1. Ba₂SrPoO₆ (R3̄, No. 148): DFT (r2SCAN) energy spacing of the two uppermost valence bands 0.08 eV
2. Li₅NIBr (Imm2, No. 44): DFT (r2SCAN) energy spacing of the two uppermost valence bands 0.05 eV
3. SrBeHf₂N₄ (Cmcm, No. 63): DFT (r2SCAN) energy spacing of the two uppermost valence bands 0.00 eV
4. Ba₃GaAs₃ (Cmce, No. 64): r2SCAN+rVV10 energy spacing of the two uppermost valence bands 0.00 eV
5. Tl₂GeTeO₆ (R3, No. 146): r2SCAN+rVV10 energy spacing of the two uppermost valence bands 1.83 eV
6. SiO₂ (Cmcm, No. 63): DFT (r2SCAN) energy spacing of the two uppermost valence bands 0.00 eV
7. C₁₈H₁₂Br₂S₄ (P2₁/c, No. 14): r2SCAN+rVV10 energy spacing of the two uppermost valence bands 0.00 eV
8. KTl₂BrF₂ (P2₁/m, No. 11): r2SCAN+rVV10 energy spacing of the two uppermost valence bands 0.44 eV
9. CdPdTeO6 (P-31c): DFT (r2SCAN) energy spacing of the two uppermost valence bands 0.00 eV
10. Y3ONSe2 (C2/m): DFT (r2SCAN) energy spacing of the two uppermost valence bands 0.00 eV
11. C₁₄H₁₈Br₂N₂Pd (P1̄, No. 2): r2SCAN+rVV10 energy spacing of the two uppermost valence bands 0.17 eV
12. C₉H₁₄ClNO₄S₂ (P1̄, No. 2): r2SCAN+rVV10 energy spacing of the two uppermost valence bands 0.14 eV
13. ZnHfN₂ (R3̄m, No. 166): DFT (r2SCAN) energy spacing of the two uppermost valence bands 0.00 eV
14. Mg₂InTaN₄ (I4̄2m, No. 121): DFT (r2SCAN) energy spacing of the two uppermost valence bands 0.21 eV
15. MgGeP₂ (P4̄m2, No. 115): DFT (r2SCAN) energy spacing of the two uppermost valence bands 0.00 eV
16. CeTa₄O₁₂ (I4/mmm, No. 139): DFT (r2SCAN) energy spacing of the two uppermost valence bands 0.20 eV
17. Ca₄Nb₂O₉ (P1̄, No. 2): DFT (r2SCAN) energy spacing of the two uppermost valence bands 0.06 eV
18. CsLiBaBr₄ (P2₁/m, No. 11): r2SCAN+rVV10 energy spacing of the two uppermost valence bands 0.05 eV
19. InSnS₂ (P1̄, No. 2): r2SCAN+rVV10 energy spacing of the two uppermost valence bands 0.42 eV
20. Na₄BaSb₂ (R3̄m, No. 166): r2SCAN+rVV10 energy spacing of the two uppermost valence bands 0.00 eV
21. HgGa₂Se₃S (P1, No. 1): r2SCAN+rVV10 energy spacing of the two uppermost valence bands 0.00 eV
22. RbNa₃Cu₂P₂ (Pm, No. 6): DFT (r2SCAN) energy spacing of the two uppermost valence bands 0.00 eV
23. ErWB₄ (Pbam, No. 55): DFT (r2SCAN) energy spacing of the two uppermost valence bands 0.00 eV
24. NH4BC4N4 (I41/a): r2SCAN+rVV10 energy spacing of the two uppermost valence bands 0.00 eV
25. Ag3In2(AsO4)3 (C2/c): DFT (r2SCAN) energy spacing of the two uppermost valence bands 0.00 eV
26. Ba3CrN4 (Pbca): DFT (r2SCAN) energy spacing of the two uppermost valence bands 0.00 eV
27. BaAg2GeSe2S2 (C2): r2SCAN+rVV10 energy spacing of the two uppermost valence bands 1.42 eV
28. RbLiMgPo₂ (I4̄m2, No. 119): r2SCAN+rVV10 energy spacing of the two uppermost valence bands 0.11 eV
29. orthorhombic PbCrO₄: DFT (r2SCAN) energy spacing of the two uppermost valence bands 0.00 eV
30. Ag₂PS₃ (P2₁/c, No. 14): DFT (r2SCAN) energy spacing of the two uppermost valence bands 0.00 eV
31. KNaCeF₆ (P3̄, No. 147): DFT (r2SCAN) energy spacing of the two uppermost valence bands 0.00 eV
32. Sr₂ZnZrSe₅ (Cmc2₁, No. 36): r2SCAN+rVV10 energy spacing of the two uppermost valence bands 0.00 eV